DFT results

Calculations on Cu3Ga3SiSe8 [P-4, #81] with r²SCAN yield a formation energy of -0.56 eV/atom.